intermetallic Li₉BaZn₃ [C2/m] / r²SCAN (remark: the magnetic order is undecided) / largest local moment: 0.12 Bohr magnetons / magnetisation μ0M: 0.04 T / absolute value of the spin polarization at EF: 1 %